First-principles data

Ta3Ni2 (I4/mmm) / PBEsol+DMFT / largest paramagnetic-state d-shell local moment at long times 0.042 μ_B / instantaneous d-shell moment (maximum over sites) 1.041 μ_B / quasiparticle mass renormalization 1.085
NbSe2 (R-3m) / PBEsol+DMFT / largest paramagnetic-state d-shell local moment at long times 0.170 μ_B / instantaneous d-shell moment (maximum over sites) 1.707 μ_B / quasiparticle mass renormalization 1.128
trigonal TiVN$_{2}$ (titanium vanadium nitride) (P-3m1), periodic 3/3 multilayer / PBEsol+DMFT / largest paramagnetic-state d-shell local moment at long times 0.921 μ_B / instantaneous d-shell moment (maximum over sites) 1.976 μ_B / quasiparticle mass renormalization 1.837
orthorhombic ordered Hf$_{0.5}$Ti$_{0.5}$CoB$_{3}$ (Amm2), periodic 1/1 multilayer / PBEsol+DMFT / largest paramagnetic-state d-shell local moment at long times 0.084 μ_B / instantaneous d-shell moment (maximum over sites) 1.549 μ_B / quasiparticle mass renormalization 1.199
orthorhombic Ta-Ni-Pt compound TaNiPt (Amm2), periodic 1/1 multilayer / PBEsol+DMFT / largest paramagnetic-state d-shell local moment at long times 0.061 μ_B / instantaneous d-shell moment (maximum over sites) 1.038 μ_B / quasiparticle mass renormalization 1.123
trigonal MnFeW$_{2}$P$_{4}$ (manganese iron tungsten phosphide) (P-3m1), periodic 1/1 multilayer / PBEsol+DMFT / largest paramagnetic-state d-shell local moment at long times 1.421 μ_B / instantaneous d-shell moment (maximum over sites) 2.292 μ_B / quasiparticle mass renormalization 2.475
cubic Ni$_{6}$SnSb (nickel tin antimonide) (Fm-3m), periodic 1/1 multilayer / PBEsol+DMFT / largest paramagnetic-state d-shell local moment at long times 0.070 μ_B / instantaneous d-shell moment (maximum over sites) 0.983 μ_B / quasiparticle mass renormalization 1.457
tetragonal niobium monoarsenide (NbAs) (I4$_{1}$md) / PBEsol+DMFT / largest paramagnetic-state d-shell local moment at long times 0.080 μ_B / instantaneous d-shell moment (maximum over sites) 1.731 μ_B / quasiparticle mass renormalization 1.089
cubic Sr$_{2}$FeRuO$_{6}$ (strontium iron ruthenium oxide) (Fm-3m) / PBEsol+DMFT / largest paramagnetic-state d-shell local moment at long times 4.588 μ_B / instantaneous d-shell moment (maximum over sites) 4.628 μ_B
tetragonal Nb-Pt compound NbPt$_{3}$ (I4/mmm) / PBEsol+DMFT / largest paramagnetic-state d-shell local moment at long times 0.114 μ_B / instantaneous d-shell moment (maximum over sites) 1.706 μ_B / quasiparticle mass renormalization 1.062
orthorhombic Lu-Hf-Mn-Ni compound LuHfMnNi$_{2}$ (Pmmm), periodic 1/1 multilayer / PBEsol+DMFT / largest paramagnetic-state d-shell local moment at long times 3.247 μ_B / instantaneous d-shell moment (maximum over sites) 3.451 μ_B
cubic Fe-Co-Zn compound FeCo$_{2}$Zn (Fm-3m) / PBEsol+DMFT / largest paramagnetic-state d-shell local moment at long times 2.443 μ_B / instantaneous d-shell moment (maximum over sites) 2.677 μ_B
orthorhombic ordered Hf$_{0.5}$Ti$_{0.5}$V$_{2}$MoN$_{2}$ (Pmm2), periodic 1/1 multilayer / PBEsol+DMFT / largest paramagnetic-state d-shell local moment at long times 0.325 μ_B / instantaneous d-shell moment (maximum over sites) 1.855 μ_B / quasiparticle mass renormalization 1.306
C49 titanium disilicide (Cmcm) / PBEsol+DMFT / largest paramagnetic-state d-shell local moment at long times 0.074 μ_B / instantaneous d-shell moment (maximum over sites) 1.633 μ_B / quasiparticle mass renormalization 1.099
orthorhombic Cr-W compound CrW$_{3}$ (Immm) / PBEsol+DMFT / largest paramagnetic-state d-shell local moment at long times 0.122 μ_B / instantaneous d-shell moment (maximum over sites) 1.874 μ_B / quasiparticle mass renormalization 1.105
NbFeCo4 (F-43m) / PBEsol+DMFT / largest paramagnetic-state d-shell local moment at long times 2.380 μ_B / instantaneous d-shell moment (maximum over sites) 2.656 μ_B
orthorhombic Sr-Ca-Ni-Co compound Sr$_{2}$Ca$_{2}$NiCo$_{3}$ (Pmm2), periodic 1/1 multilayer / PBEsol+DMFT / largest paramagnetic-state d-shell local moment at long times 0.816 μ_B / instantaneous d-shell moment (maximum over sites) 1.484 μ_B / quasiparticle mass renormalization 2.372
orthorhombic Ni-Au compound Ni$_{4}$Au (Immm) / PBEsol+DMFT / largest paramagnetic-state d-shell local moment at long times 0.359 μ_B / instantaneous d-shell moment (maximum over sites) 1.037 μ_B / quasiparticle mass renormalization 2.478
orthorhombic Ti-Ag-Au compound Ti$_{2}$AgAu (Pmm2), periodic 1/1 multilayer / PBEsol+DMFT / largest paramagnetic-state d-shell local moment at long times 0.634 μ_B / instantaneous d-shell moment (maximum over sites) 1.770 μ_B / quasiparticle mass renormalization 1.653
rhombohedral ordered ScTa$_{0.5}$Nb$_{0.5}$N$_{2}$ (R3m), periodic 1/1 multilayer / PBEsol+DMFT / largest paramagnetic-state d-shell local moment at long times 0.000 μ_B / instantaneous d-shell moment (maximum over sites) 1.569 μ_B
cubic Cs$_{2}$RuI$_{6}$ (cesium ruthenium iodide) (Fm-3m) / PBEsol+DMFT / largest paramagnetic-state d-shell local moment at long times 1.775 μ_B / instantaneous d-shell moment (maximum over sites) 2.153 μ_B
tetragonal Y-Cd-Pd-Ag compound Y$_{4}$CdPdAg$_{2}$ (P4/mmm), periodic 1/1 multilayer / PBEsol+DMFT / largest paramagnetic-state d-shell local moment at long times 0.017 μ_B / instantaneous d-shell moment (maximum over sites) 0.744 μ_B / quasiparticle mass renormalization 1.002
monoclinic Zr$_{2}$NbVC$_{2}$N$_{2}$ (P2/m), periodic 2/2 multilayer / PBEsol+DMFT / largest paramagnetic-state d-shell local moment at long times 0.283 μ_B / instantaneous d-shell moment (maximum over sites) 1.785 μ_B / quasiparticle mass renormalization 1.200
rhombohedral Sc-Ru-Cu-Ga compound Sc$_{4}$RuCu$_{2}$Ga (R-3m) / PBEsol+DMFT / largest paramagnetic-state d-shell local moment at long times 0.062 μ_B / instantaneous d-shell moment (maximum over sites) 1.434 μ_B / quasiparticle mass renormalization 1.012